| Crystal | Symmetry | Functional | Remark | ΔE relative to Fd-3m [meV atom⁻¹] |
|---|---|---|---|---|
| inverse spinel magnesium orthostannate | Imma | PBEsol+D3 | doubtful: it includes the strain energy of another functional's geometry | -27.67 |
| MgAl2O4 | R3m | HSE | doubtful: it includes the strain energy of another functional's geometry | 51.47 |
| trigonal dititanium carbide | R-3m | WC | doubtful: it includes the strain energy of another functional's geometry | 10.60 |